Computed values

a-InGaZnO4 (cooling rate 3 K/ps), O atom (of a hydroxyl; neighbours In at 2.12 Å (which has 6 O), In at 2.14 Å (6 O); H at 0.980 Å; 0.98 Å from the defect) at interstitial H (charge +1; as a hydroxyl; nearest metals Ga at 2.5 Å, Ga at 2.5 Å, In at 2.7 Å, In at 2.7 Å and In at 3.0 Å), 1 eV broadening, energy scale calibrated to ZnO's measured peak
functional: r2SCAN with half a core hole
remark: not checked against measurements; a learned potential made the glass
σ_peak (O K-edge absorption, 1st of 2 peaks): 0.81 Mb
maximum cross-section σ_max of O K-edge absorption peak 2 of 2: 1.26 Mb